First-principles data

compound	system	functional	remark	E_des of the etch product [eV]
Cl-covered monoclinic HfO₂(1̄11), 9.2 Cl atoms/nm²	reaction HfBr4* → Hf vacancy + HfBr4(g) at a top Hf atom (originally bonded to 4 O and 3 Cl), 1.31 nm² cell	RPBE//r²SCAN+rVV10	not checked against measurements; includes the strain of a crowded layer; may include a rearrangement of the surface	-0.56
α-AlF₃ (011̄2) surface with one additional AlF₃ unit on it	reaction Al(acac)3* → Al(acac)3(g) at the added Al atom (originally bonded to 5 F), 1.92 nm² cell	HSE06-D3(BJ)//r²SCAN+rVV10	not checked against measurements; a state may be metastable; crowded by its periodic images	3.49
bare amorphous Al2O3	reaction AlCl3(CO)2* + 3 H* (on O) → Al vacancy holding 3 H + AlCl3(CO)2(g) at a top Al atom (originally bonded to 3 O), 1.11 nm² cell	rev-vdW-DF2//r²SCAN+rVV10	not checked against measurements; a state may be metastable; one patch of a glass that a learned potential made	2.07